Simulation summary

crystal, space group, system, theory, remark, result
PdPt3GeSi3, Pm, -, PBE, -, density of states within about 0.2 eV of the Fermi energy 0.259 states/eV per atom
MoSeS, P-6m2, -, PET-MAD-S 1.6+D3(BJ) (machine-learned potential), -, formation energy per atom -0.90 eV per atom
InAlPSb, Pmm2, on the lattice of InGaPSb, PBE, -, Voigt–Reuss–Hill shear modulus 28.87 GPa; polycrystalline Young's modulus (Hill) 73.13 GPa; Poisson's ratio νH in the Hill approximation 0.267; longitudinal sound velocity vl (polycrystalline) 4.569 km s⁻¹; polycrystalline transverse sound velocity 2.577 km s⁻¹
MnP-type NiSi, Pnma, "-3% biaxial strain in the (001) plane, other dimensions held", PET-OMat-S (machine-learned potential), -, elastic strain energy 29.48 meV/atom; mean in-plane normal stress in the tension-positive convention -14.02 GPa
ordered In0.75Ga0.25Te0.25Se0.75, P3m1, +2% uniaxial strain along [0001], r²SCAN, -, calculated band gap 0.88 eV
In6AlPAs6, Cm, -1% biaxial strain in the (010) plane, vdW-DF-cx, doubtful: the gap is so narrow that the bands may be crossed or inverted, calculated band gap 0.13 eV
ordered SnS0.5Se0.5, Pmm2, -0.5% uniaxial strain along [010], PBE, -, volume per atom 27.3 Å³ per atom
α-Si3N4, -, -, PET-MAD-S 1.6 (machine-learned potential), -, c44 131.4 GPa